Formula & Space group & System & Functional & Result \\
\hline
Be3CdS4 & P-43m & on the lattice of Be3ZnS4 & r²SCAN & calculated direct gap E_g,dir 3.547 eV \\
potassium manganese bismuth chloride (KMnBiCl6) & P312 & NM calculation & GGA-PBEsol & energy referenced to the solution from a ferromagnetic initial guess 2215 meV per Mn atom \\
calcium lanthanum iridium oxide (CaLa2IrO6) & R-3 & - & GGA-PBEsol & incompressibility 123 GPa \\
tantalum disilicide & Pnma & - & HSE & electronic DOS in a window of about ±0.4 eV centered on the Fermi energy 0.300 states/eV per atom \\